Calculated properties

NH₂/NH-terminated β-Si₃N₄(0001) with 6.0 NH₂ nm⁻² and 6.0 NH nm⁻², C atom (in C8H8O2Ru; bonded to H, 2 C and Ru; C-C 1.43 to 1.51 Å, C-Ru 2.23 Å; one of 2 alike) of the adsorbed product of the step Ru(chd)(CO)3 → Ru(chd)(CO)2* + CO (chd = 1,3-cyclohexadiene), surface concentration Γ = 0.67 nm⁻² by r²SCAN on r²SCAN+rVV10 geometries (remark: the product may have lower forms) → Q_Bader of C (ground state) -0.16 e, QTAIM charge of C in the presence of the core hole, including the hole's charge -1.17 e, change in adsorbate Bader electron population from the ground state to the core-hole state (overestimates electron transfer) 0.12
pristine Rh(111), C atom (in C4H9S; bonded to 2 H and 2 C; one of 2 alike) of reacted BuSH (split into C4H9S (on Rh) and H (on Rh)), surface concentration Γ = 1.01 nm⁻² by r²SCAN on r²SCAN+rVV10 geometries (remark: other products may be lower) → Q_Bader of C (ground state) 0.03 e, QTAIM charge of C in the presence of the core hole, including the hole's charge -1.08 e, change in adsorbate Bader electron population from the ground state to the core-hole state (overestimates electron transfer) 0.43, CLS_max − CLS_min for C 1s over like atoms (initial state) 0.31 eV
a-SiO₂ functionalized with OH at 4.1 groups/nm², C atom (in C4H12N, which has no bond to the surface; bonded to N and 3 C) of reacted tBuNH2 (turned into C4H12N (with H from the slab, with no bond to the surface)), surface concentration Γ = 0.69 nm⁻² by r²SCAN on r²SCAN+rVV10 geometries (remark: one small patch, and a learned potential made the glass; the surface is metastable, as it has a lower form; other products may be lower) → Q_Bader of C (ground state) 0.30 e, QTAIM charge of C in the presence of the core hole, including the hole's charge -0.74 e, change in adsorbate Bader electron population from the ground state to the core-hole state (overestimates electron transfer) 0.08
pristine Ir(111), C atom (bonded to 3 H and C) of intact adsorbed Pt(MeCp)Me3, surface concentration Γ = 0.98 nm⁻² by r²SCAN on r²SCAN+rVV10 geometries → Q_Bader of C (ground state) 0.06 e, QTAIM charge of C in the presence of the core hole, including the hole's charge -1.13 e, change in adsorbate Bader electron population from the ground state to the core-hole state (overestimates electron transfer) 0.61